- BN in F-43m, vacancy of N, charge +2, spin 1/2, about Td symmetry, nucleus: B with 4 N at 1.55 to 1.57 Å, 2.57 Å from the atom with the most spin, mean of 12 alike: HSE06 (remark: the sign means little, as η is near 1) ¹¹B quadrupolar coupling constant CQ 0.36 MHz, quadrupole asymmetry parameter 0.96